DFT results

methylated amorphous SiO2 as a model for SiOCH, with 2.8 Si–CH3 nm⁻² and 1.4 OH nm⁻², reaction C5H9O2* + H2 → tBuCOOH + H* at a full inhibitor layer of pivalic acid (bound by tBuCOOH + OH* → C5H9O2* + H2O; 0.7 per nm²), 1.45 nm² cell, gas at 10 Pa by transition-state theory on rev-vdW-DF2//r²SCAN+rVV10 (remark: r2SCAN+rVV10 missed its lab check on layers' densities and losses; one patch of a glass that a learned potential made; the slab may have a lower form) -> log10 of net reaction events per site per second at 150 °C, disregarding competing reactions -17.9, log10 of net reaction events per site per second at 250 °C, disregarding competing reactions -14.0, log10 of net reaction events per site per second at 350 °C, disregarding competing reactions -11.4, log10 of net reaction events per site per second at 450 °C, disregarding competing reactions -9.6
a-InGaZnO4, O atom (bonded to 1 In, 1 Ga and 1 Zn; 2.67 Å from the defect) at an O vacancy holding one H (charge +1; as H on metal; the missing O was bonded to 3 In and 1 Zn; nearest metals In at 2.1 Å, In at 2.3 Å, In at 2.4 Å, Zn at 2.4 Å and Zn at 3.0 Å) by r2SCAN (remark: not checked against measurements; a learned potential made the glass; without the cell's charged background, about 0.2 eV higher per unit of positive charge; with the core hole its sign may differ) -> O 1s binding energy shift in the initial-state approximation, relative to the O mean in the pristine film 0.42 eV, initial-state chemical shift of the O 1s XPS binding energy from the same atom's defect-free value 0.37 eV